At the r2SCAN+rVV10 level, polar orthorhombic HfO₂ (space group 29) with cation-site Er at 6.25% and compensating O vacancies on 1.56% of the O sublattice ((111)-oriented film at -2% biaxial strain, single Hf₃₀Er₂O₆₃ special quasirandom structure) shows a V/N_cation of 32.72 Å3, a ⟨δ_polar⟩ of the anions from fluorite sites of 0.282 Å and a σin-plane, mean (+ tensile, − compressive) of -8.3 GPa.